An ordered monolayer of the carboxylic acid C7H6O2 (R-COOH → RCOO* + ½ H2, R = phenyl) on clean Nb(110) single-crystal surface was studied in BEEF-vdW on rev-vdW-DF2 geometries (remark: not checked against measurements; a small difference, which magnifies errors; at one density or more, a carboxylate has bent over, and binds through its carbon too), where its grafting energy per additional molecule between grafting densities of 3.72 and 4.34 nm⁻² (negative = favourable) equals -3.0 eV and its grafting energy per additional molecule between grafting densities of 4.34 and 5.21 nm⁻² (negative = favourable) equals 1.0 eV. An O atom (bonded to 2 Ga and 1 Zn; 3.97 Å from the defect) at an O vacancy with one H 2.5 Å away (charge -1; as H on metal; the missing O was bonded to 2 Ga and 2 Zn; the metals nearest to the vacant site are Zn at 1.6 Å, Ga at 2.1 Å, Ga at 2.2 Å, Zn at 2.4 Å and Ga at 3.6 Å) in amorphous Ga-Zn oxide (Ga:Zn = 2:1) was studied in HSE06 on r2SCAN geometries (remark: such values missed their lab check; a learned potential made the glass; metals trap two of the electrons), where its ¹⁷O quadrupolar coupling constant C_Q equals -4.57 MHz. the C11b WSi2(110) / 7 atomic planes of N-terminated rock-salt TaN(111) / C11b WSi2(110) junction (listed from the bottom up, matched at 3:7:3 surface cells, strained by up to 3.4%, each crystal's close-packed rows turned from the last one's by 19° then 19°) was studied in DFT-r2SCAN (remark: an idealized interface; a layer is distorted or partly rebuilt), where its shortest Ta–W interatomic distance at the upper WSi2/TaN interface equals 3.37 angstrom. The reaction O-Mg(C5H5)* + H2O → O-Mg(OH)* + CpH (co-reactant's ligand exchange; following O-H* + MgCp2 → O-Mg(C5H5)* + CpH; the grafted Mg is bonded to two O and one OH of the surface) on hydroxylated monoclinic HfO2 (-111) with terminal and bridging OH densities of 2.3 and 2.3 nm⁻² respectively (computational cell spanning 1.31 nm^2) was studied in HSE06-D3(BJ)//r2SCAN+rVV10 (remark: r2SCAN+rVV10 missed its lab check on barriers; a higher saddle may lie on the way; the barrier may be largely the molecule's release from another site; the saddle covers only a later part of the step; the saddle covers only part of the step), where its Ea,rev (from adsorbed products) equals 0.59 eV. Within DD-PBE0 on HSE06 geometries, a pair made of Hf at the Al position and Zn at the Al position in corundum (aluminium oxide) (charge state +1, total spin 1/2, approximate point group C1) (remark: HSE06, which gave the structure, may spread the hole too far) is found to have a combined contribution of all aluminum atoms to the net spin magnetisation of -0.02 electrons, a combined contribution of all hafnium atoms to the net spin magnetisation of 0.00 electrons, a combined contribution of all oxygen atoms to the net spin magnetisation of 0.92 electrons and a combined contribution of all zinc atoms to the net spin magnetisation of 0.10 electrons. Rh(acac)(CO)2* = Rh(acac)(CO)* + CO* on Si-covered Rh(211), 4.5 Si per nm² (1.78 nm² cell, acac: acetylacetonate) was studied in rev-vdW-DF2, where its TS Rh···C distance (bond cleavage) equals 2.30 angstrom, its ν‡ (magnitude of the imaginary frequency, fixed slab) equals 120 cm⁻¹, its net atomic Bader charges summed over the adsorbate in the transition state equals -1.89 e and its ZPE(TS) − ZPE(reactant state) equals -0.03 eV. Au_5 cluster on the clean RuAl(110) surface (unreacted adsorbed state) was studied in RPBE (remark: the same calculation in r2SCAN+rVV10 missed its lab check), where its energy of the heaped or upright form relative to the flat-lying form equals 0.16 eV. Within HISS, a Si vacancy with N in place of C beside it near the interface of SiO2 on the polar faces of 4H-SiC (depth 3.2 Å in the 4H-SiC, SiO2 on Si-face (0001), interface 1) (remark: one site in one model; the defect moves or rebonds away from this site; not checked against measurements) is found to have a passivation reaction energy (negative if exothermic) exchanging atoms with N2 molecules and graphite (Fermi level at mid-gap of 4H-SiC) of -2.84 eV.